Calculated properties

DFT-HSE06 predicts that interstitial Zr in diamond cubic Si in Fd-3m (charge +1, spin 3/2, about Td symmetry, nucleus: Si with 4 Si at 2.34 to 2.47 Å and 1 Zr at 2.81 Å, 2.81 Å from the atom with the most spin, mean of 6 alike) (remark: the isotropic part lacks core polarization) has a ²⁹Si isotropic hyperfine coupling constant of -0.35 MHz and an anisotropic ²⁹Si hyperfine constant b (A∥ = a + 2b) of -4.17 MHz.